First-principles data

formula & space group & system & functional & result \\
\hline
Ir₂SrBa₃O₉ & C2/c & (110) slab, a half-occupied layer of Ba₂Sr₂ termination above O & r2SCAN & magnetization integrated within the sphere around each topmost Ir atom 0.40 μB \\
MoHf₂O₆ & P-1 & (012) slab, O termination above O and Hf₂MoO₂ & r2SCAN+U & magnetization integrated within the sphere around each topmost Mo atom 1.08 μB \\